compound; space group; system; theory; remark; maximum zone-center phonon frequency (no LO-TO splitting) [cm-1]
inverse Heusler Fe2CoGe; -; -; hybrid DFT (HSE06); "doubtful: the run may have ended in a false, metastable or unconverged electronic or spin state; without LO-TO splitting"; 261
LaRu2GeP; I4mm; (001)-plane biaxial strain: -1%; SevenNet-0 (machine-learned potential); without LO-TO splitting; 362
Ti2WNi; P4/mmm; -; EAM (force field); "doubtful: it relaxed to a cell whose proportions differ from the given one's by over 8%; without LO-TO splitting"; 260
Zn3MoO6; R-3; -; DFT (PBEsol); without LO-TO splitting; 794
La3AlO; Pm-3m; -; DFT (r2SCAN); without LO-TO splitting; 351
Sc2AlHg; Fm-3m; using the Sc2AlIn cell parameters; DFT (r2SCAN); without LO-TO splitting; 256
A15 Nb3Sn; Pm-3n; -2% uniaxial strain along [111]; DFT (PBEsol); without LO-TO splitting; 213
Cd4SnS5; Imm2; -; MACE-MPA-0+D3(BJ) (machine-learned potential); without LO-TO splitting; 279
VPt4; I4/m; -; DFT (PBEsol); without LO-TO splitting; 191
HfNbPtS6; P3m1; -; r2SCAN+rVV10; without LO-TO splitting; 377
chalcopyrite CdSnSb2; -; -; DFT-LDA; without LO-TO splitting; 184
ZrAl2; P6/mmm; uniaxial [1-100] strain of -4.5%, laterally clamped; hybrid DFT (HSE06); without LO-TO splitting; 465
Na3MoO3F3; R3; -; DFT (r2SCAN); without LO-TO splitting; 920
NbNi3; Pmmn; (010)-plane biaxial strain: +1.6%; PET-OMat-S (machine-learned potential); without LO-TO splitting; 255
CoSn2; I4/mcm; [100] axis strained uniaxially by +2.4%; PET-OMat-S (machine-learned potential); without LO-TO splitting; 211
CsNaHgSe2; I-4m2; -; hybrid DFT (HSE06); without LO-TO splitting; 229
CaRuRhP2; I-4m2; -; SevenNet-l3i5 (machine-learned potential); without LO-TO splitting; 349
Ga5AlP2Sb4; P3m1; -; hybrid DFT (HSE06); without LO-TO splitting; 360
Cd2Zn2SeTe3; P3m1; -; DFT (PBEsol); without LO-TO splitting; 194
CsCaP; P4/nmm; +1% biaxial strain in the (001) plane, other dimensions held; DFT (r2SCAN); without LO-TO splitting; 237
MgZn2Se3; Imm2; -; PET-OMAD-S (machine-learned potential); without LO-TO splitting; 290
NbGe2; I4/mmm; using the WGe2 cell parameters; DFT (r2SCAN); without LO-TO splitting; 252
NbW4Mo; C2/m; at 4 GPa; hybrid DFT (HSE06); without LO-TO splitting; 286
Sn2GeSSe5; P3m1; -; DFT-LDA; without LO-TO splitting; 311
Y4ScAl5; P4/mmm; -; PET-OMat-S (machine-learned potential); without LO-TO splitting; 260
CuAu-type NiPt; -; -; DFT (PBEsol); without LO-TO splitting; 248
NaLi2KI4; I-42m; -; DFT (r2SCAN); without LO-TO splitting; 262
TiSnS3Se; Pm; -; r2SCAN+D3(BJ); without LO-TO splitting; 347
Cd3S2Te; I-4m2; -; DFT (r2SCAN); without LO-TO splitting; 267
CaHfN2; I-42d; -; DFT (PBEsol); without LO-TO splitting; 763
Ba3FeBi2O9; P-3m1; at 3 GPa; DFT (r2SCAN); without LO-TO splitting; 587
NbB2; P63/mmc; -; DFT (PBEsol); without LO-TO splitting; 878